crystal, symmetry, system, method, remark, result
ferroelectric Pca2_1 ZrO2(001) film sandwiched between Mo(110) electrodes under short-circuit conditions, -, "8 cation planes thick, bcc Mo strained to fit the film, abrupt single-domain model, polarization counted from cubic fluorite, with 1/2 H added for each outermost cation at its top interface, polarized toward the top interface, at the interface that the polarization points away from", r2SCAN+rVV10, not checked against measurements, "d(outermost film cations–first electrode plane) 2.79 Å; buckling of the first electrode layer 0.27 Å; areal charge density σ of the nearer electrode half from Bader analysis 3.03 e/nm²; avg. Bader charge, outermost film O -1.25 e; maximum protrusion of film oxygen beyond the film's outermost cations 1.49 Å"
"silicon (100) (clean p(2×2) asymmetric-dimer starting surface, HF uptake 6.8 nm⁻²)", -, "recoil ejection of H from the surface, momentum imparted along the outward normal to H lying 1.88 Å below the uppermost atom and held to the surface by 1 H-Si bond, 1.18 nm² surface cell at 0 K", r2SCAN molecular dynamics, not checked against measurements, outward E_kin of H after escape (estimate for 3.729 eV recoil) 0.14 eV; outward E_kin of H after escape (estimate for 5.211 eV recoil) 1.63 eV
an adlayer of AlCl on Rh(100), -, 1.16 nm² cell, RPBE//rev-vdW-DF2, not checked against measurements, mean adsorption energy per adsorbate at 0.9 per nm² (negative values mean binding) -3.31 eV; mean adsorption energy per adsorbate at 6.9 per nm² (negative values mean binding) -3.30 eV; mean adsorption energy per adsorbate at 8.6 per nm² (negative values mean binding) -3.12 eV; mean adsorption energy per adsorbate at 10.3 per nm² (negative values mean binding) -2.90 eV; mean adsorption energy per adsorbate at 11.2 per nm² (negative values mean binding) -2.66 eV
"Si0.5Ge0.5(100) decorated with OH on each dimer's Si atom and H on its Ge atom, zigzag along the row", -, "band of the Ge-H stretch of GeH bonded to Ge and two Si (one mode per cell) at the reacting site before the step O-H* + SiMe3(NMe2) → O-SiMe3* + HNMe2, 1.2 nm² per periodic cell", rev-vdW-DF2, one random arrangement of the alloy, average length of the bonds undergoing the stretching vibration 1.559 Å
amorphous phase of In-Ga-Zn-O with 1:1:2 cation stoichiometry, -, "O atom (neighbours Zn at 1.89 Å (which has 4 O), Zn at 1.96 Å (4 O), In at 2.14 Å (5 O); 2.31 Å from the defect) at an O vacancy (charge +2; the missing O was bonded to 2 In and 2 Zn; nearest metals Zn at 2.3 Å, In at 2.3 Å, In at 2.3 Å, Zn at 2.8 Å and Zn at 3.2 Å), 1 eV broadening, energies calibrated against the measured ZnO peak", r2SCAN with half a core hole, such values missed their lab check; a learned potential made the glass, oxygen K-edge XAS onset (0.25 Mb cross-section threshold) 530.92 eV; center of mass of the O K-edge XAS spectrum between 528 and 548 eV 538.65 eV; energy position of peak 1 of 6 in the O K-edge X-ray absorption near-edge structure 533.1 eV; absorption peak position E_peak at the O K edge (peak 2 of 6) 535.0 eV; O K-edge XANES peak position (peak 3 of 6) 537.0 eV; O K-edge XANES peak energy (peak 4 of 6) 539.8 eV
hexagonal GaN, -, "V_{Ga}-Zn_{Ga} associate, charge -1, spin 3/2, about C1 symmetry, nucleus: Ga with 4 N at 1.90 to 1.97 Å, 1.9 Å from the atom with the most spin", DD-PBE0 on HSE06 geometries, the isotropic part lacks core polarization, Fermi contact term for ⁶⁹Ga -34.3 MHz; ⁶⁹Ga anisotropic hyperfine parameter b (A∥ = a + 2b) 0.50 MHz
"hydroxylated monoclinic HfO2(-111), with 2.3 terminal OH and 2.3 bridging OH per nm²", -, "band of the symmetric C-H stretch of CH3 bonded to In (2 modes per cell) at the reacting site after the step O-H* + InMe3 → O-InMe2* + CH4, 1.3 nm² cell", r2SCAN+rVV10, such values missed their lab check in r2SCAN+rVV10; noisy force constants; the product may have lower forms, minimum harmonic wavenumber among the band's modes 2998 cm^-1; ν̃_harm of the band's highest-wavenumber component 3026 cm^-1
unsupported 6-cation-layer ZrO2 (101) slab cleaved from the tetragonal P42/nmc phase, -, "indexed on a 3.6 × 3.6 × 5.2 Å cell, with 2 H2O taken up on each face, doped with 2 Al for Zr and 1 O vacancy per 45 Å² cell, dopants in the outermost cation layer", LDA on r2SCAN+rVV10 geometries, not checked against measurements; includes a lasting rearrangement of the host, energy of solution with corundum consumed and monoclinic ZrO2 released 0.112 eV per Al
loss of H⁺ from [Ta(C6H5O7)(OH)3]⁻ to give [TaO(C6H5O7)(OH)2]²⁻ in aqueous solution, -, "ligand, in any protonation state: citrate", PBE0-D3(BJ)/SMD//B3LYP-D4 with no outer waters and a literature proton hydration energy, the same calculation in ωB97M-V/SMD missed its lab check; the method's mean absolute error on like measurements is 4.1 log units, acid dissociation constant (pKa) at 25 °C 8.4
amorphous In-Ga-Zn oxide (In:Ga:Zn = 2:1:2), -, "Zn atom (bonded to 4 O at 1.90 to 2.05 Å), defect-free, quenched sample 7", HSE06 on r2SCAN geometries, "such values missed their lab check; a learned potential made the glass; the sign means little, as η is near 1", electric quadrupole interaction constant C_Q(⁶⁷Zn) -20.3 MHz
surface reaction cyclo[CH2CH2CH2CH2CH2CH2](ads) → cyclo[CH2CH2CH2CH2CH2CH](ads) + H(ads) on RuAl(110) with mixed Al/Ru termination, -, -, RPBE//rev-vdW-DF2, -, apparent activation energy relative to the gas-phase reactant 1.14 eV
aqueous cleavage of the Si-N bond of the silicon oxynitride cluster model Si(OSiH3)(NH2)2-NHSiH3 by HF2⁻ with NH4⁺, -, "3 additional explicit water molecules, 1 M preassociated etchant, associative pathway", PBE0-D3(BJ)/SMD//B3LYP-D4, "this method missed its lab check; probably overstates the barrier, as another protonated group would leave first; another path, with a much lower barrier, may be taken instead; ωB97M-V's Si-N barriers are far below those from measured etch rates", largest free energy barrier at 25 °C measured from the reactants or any preceding minimum 57.8 kJ mol⁻¹; log10(k_Eyring/s⁻¹) per bond at 25 °C with 1 mol/L pre-associated etchant 2.7
4H-SiC, -, "V_{Si}-C_{Si} associate, global-minimum configuration found for each charge state", HSE, the spin is unsure; not checked against measurements, "trace of the relaxation volume tensor for q = -2, EF at the VBM -6.1 Å^3; V_rel (q = -2, EF = CBM) -6.9 Å^3; dΔE_f/dε for (001) in-plane biaxial strain (positive in tension), q = -2, εF = 0 at the VBM 272 meV/%; minimum ∂E_form/∂ε over orientations, uniaxial tension along [100] with lateral relaxation, charge state -2, Fermi level at Ev 103 meV/%; maximum strain derivative of the defect formation energy over orientations, uniaxial tension along [100], charge state -2, Fermi level at the VBM 116 meV/%"
HfZrO4, Cmmm, "Cd on Zr's site, with the pure elements as reservoirs", HSE, a hybrid suits this metal reservoir poorly; not checked against measurements, "energy of defect formation with the Fermi level at the gap centre 7.82 eV; thermodynamically stable charge state at EF = E_VBM + Eg/2 -2 e; formation energy (charge -2, Fermi level at VBM) 13.17 eV"
Si dangling bond (backed by two O and one Si) with P in place of the Si near the interface of SiO2 on Si(001) (model 2), -, at a depth of 0.9 Å in amorphous SiO2 from interface 1, r²SCAN, one site in one model; the defect moves or rebonds away from this site; not checked against measurements, passivation reaction energy (negative if exothermic) exchanging atoms with black P and Si (Fermi level at mid-gap of Si) 2.00 eV
the reaction Zr(CH3C(CH2)CH3)F3* → ZrF3* + CH3C(CH2)CH3* on Al-terminated D023-ZrAl3(110), -, -, RPBE//rev-vdW-DF2, -, barrier height from the adsorbed reactant to the transition state 1.36 eV
HNMe2 adsorbed on bare zinc-blende ZnS(110), -, "coverage 0.82 per nm², intact", ωB97M-V//r2SCAN+rVV10, the same calculation in r2SCAN+rVV10 missed its lab check, adsorption energy (negative if bound) -1.50 eV
amorphous phase of In-Ga-Zn-O with 1:4:1 cation stoichiometry, -, "O atom (neighbours Ga at 1.87 Å (which has 4 O), Zn at 1.92 Å (4 O), In at 2.21 Å (6 O)), quenched sample no. 1, free of defects, convolved with a 1 eV broadening function, energies calibrated on the observed peak of ZnO", r2SCAN with a full core hole, not checked against measurements; a learned potential made the glass, O K-edge absorption cross section at the 1st of 3 peaks 1.13 Mb; peak absorption cross section at the oxygen K edge (2nd peak out of 3) 0.83 Mb; maximum cross-section of the 3rd of 3 peaks in the O K-edge absorption spectrum 0.41 Mb
a-Ga-Zn-O (cation ratio Ga:Zn = 1:1), -, "O atom (bonded to 2 Ga and 1 Zn; 2.71 Å from the defect) at interstitial H (charge -1; as H on metal; nearest metals Zn at 1.6 Å, Ga at 1.8 Å, Zn at 2.4 Å, Ga at 3.0 Å and Zn at 3.1 Å)", LAK on r2SCAN geometries, such values missed their lab check; a learned potential made the glass; usually not the lowest form at this charge, ¹⁷O NMR quadrupolar coupling parameter C_Q 4.83 MHz
Ru, No. 194, "B-H interstitial pair, 96-site supercell, B–H distance 4.26 Å, no shared host neighbors, B coordinated by 6 Ru and H by 6 Ru", r²SCAN, not checked against measurements, binding energy Eb (positive values indicate an attractive interaction) 0.021 eV
adsorbate-free Cu (110) facet, -, "surface Cu atom (bonded to H and 7 Cu, and to Si of the adsorbate; 0.1 Å above the adsorbate-free surface's top heavy atom; one of 3 alike) beside the adsorbed product of the step SiH4 → SiH3* + H*, coverage 0.93 × 10¹⁴ cm⁻²", RPBE ΔSCF on r2SCAN+rVV10 geometries, "its lab check passed, but had no case like this; the product may have lower forms", "Cu 2p3/2 binding energy (referenced to the Fermi level, calibrated to one measured line) 933.03 eV; Cu 2p3/2 chemical shift referenced to the substrate's own Cu 2p3/2 line 0.22 eV"
ZB InP, -, "H_{i}-V_{P} associate, charge +1, spin 1/2, about Cs symmetry, nucleus: In with 3 P at 2.56 to 2.60 Å, with the most spin", DD-PBE0 on HSE06 geometries, this charge is never the stable one, N↑ − N↓ in the atom's Voronoi cell 0.381 electrons
"aqueous Ge(SiH3)(OH)2-SiH3 + OH⁻ reaction (Ge–Si cleavage, SiGe cluster model)", -, "plus 2 explicit H2O, etchant conc. 1 M, proceeding associatively", ωB97M-V/SMD//B3LYP-D4, this method missed its lab check; ωB97M-V's barriers for Ge and SiGe are far above those from measured etch rates, ΔG‡ component at 25 °C from the electronic energy in vacuum -85.9 kJ mol⁻¹; implicit solvation term in ΔG‡ (25 °C) 105.7 kJ mol⁻¹; vibrational zero-point term in the activation Gibbs energy at T = 25 °C -3.2 kJ mol⁻¹; thermal enthalpy correction to ΔG‡ (excluding ZPE) at 25 °C -0.4 kJ mol⁻¹; −TΔS contribution to ΔG‡ at 25 °C 48.0 kJ mol⁻¹
α-cristobalite SiO2(101) surface with a coverage of 4.9 F/nm², -, "etch step (*O)SiF3 + CF3(g) → *O• + SiF3(CF3)(g) (CF3• breaking the last Si-O back bond, from the Si side; once the site has reacted with 2 HF), A_cell = 1.63 nm²", HSE06-D3(BJ)//r2SCAN+rVV10 with a ωB97M-V cluster correction, not checked against measurements, binding energy of the reactant to the surface (negative if bound) -0.11 eV; ΔE_rxn with reactants and products at infinite separation 2.61 eV; reaction energy before product desorption (relative to isolated reactants) 2.23 eV; desorption energy E_des of the volatile product 0.38 eV
P-doped wurtzite GaN (2.08% anion substitution), -, "relaxed lattice, Ga48PN47 simulation cell", r²SCAN, not checked against measurements, "static dielectric constant perpendicular to c at fixed strain 9.77; εzz (static, z ∥ c) at constant strain 10.82"
reaction MoCp(CO)2(NO)* → Mo(cyclo[CCHCHCHCH])(CO)2(NO)* + H* on Mo(321) precovered with 10.8 NH per nm², -, slab cell with a surface area of 1.67 nm², optB88-vdW//rev-vdW-DF2, "the same calculation in rev-vdW-DF2 missed its lab check on clean surfaces' barriers; the barrier may be far too high, as the path may not begin at the reactant's lowest pose", apparent activation energy relative to the gas-phase reactant -0.40 eV
Al3Sc, Pm-3m, "L12 structure, in uniaxial strain normal to (100), lateral lattice held", r²SCAN, past the first instability in r2SCAN, strain energy at 33% tensile strain 523.6 meV atom⁻¹; strain energy at 36% tensile strain 583.7 meV atom⁻¹
first activated complex in the rupture of the Si–O linkage of Si(OH)F2-OSi(OH)3 (cluster representing SiO2) by H2O with the participation of NH3 in the aqueous phase, -, "3 further explicit waters, etchant at 1 mol/L, associative path; at this point: Si-O forms and H transfer", ωB97M-V/SMD//B3LYP-D4, -, WBI of the Si–O bond to the leaving group 0.68; intrinsic atomic orbital partial charge on the central silicon atom 1.97 e; charge of the departing O atom in the intrinsic atomic orbital basis -1.03 e; Si-O Wiberg bond order (forming bond) 0.43
monoclinic ZrO2, P21/c, "Se on O's site, charge -1, spin 1/2, on the O site with 3 Zr at a mean 2.09 Å, about C1 symmetry, nucleus: Zr with 7 O at 2.06 to 2.29 Å, 3.13 Å from the atom with the most spin", DD-PBE0 on HSE06 geometries, "hardly checked against measurements for such a metal; much of the isotropic part may be the PAW potential's error; the isotropic part is numerically unsure by about 3 MHz; the orbital term is left out, and may be large; the isotropic part lacks core polarization", a_iso(⁹¹Zr) 30.7 MHz
clean (111) facet of Cu2O, -, "etch step HCl(g) → Cl (on 1 Cu) + H (on 1 O), with the surface's Cu-Cu formed, and Cu-Cu parted (HCl splitting its H-Cl bond, starting over Cu and O), A_cell = 1.24 nm²", r2SCAN+rVV10, "the surface is metastable, as it has a lower form; charges from the smooth valence density", "combined Bader charge of the atoms originally in the gas phase, with the products still adsorbed 0.09 e"
a single Pd adatom on two layers of pseudomorphic Pd on W(110), -, -, r2SCAN+rVV10, not checked against measurements; the added element's arrangement is assumed, activation energy for adatom hopping along the easiest direction 0.470 eV; exchange diffusion barrier with a surface atom 0.907 eV
reaction Ta((CH3)3CN)(N(CH3)2)3* → Ta(N(CH3)2)3* + (CH3)3CN* on N-terminated ε-TaN(10-11), -, -, harmonic transition-state theory on r2SCAN+rVV10//rev-vdW-DF2, the same calculation in rev-vdW-DF2 missed its lab check on barriers; a much lower path may exist, "log10(k1/s⁻¹), forward step, T = 200 °C 0.0; log10(k1/s⁻¹), forward step, T = 300 °C 2.3; log10(k1/s⁻¹), forward step, T = 400 °C 3.9; log10 kb (s⁻¹ per site, unit coverages) at 300 °C -12.5; base-10 logarithm of the reactive sticking coefficient at 300 °C 0.0"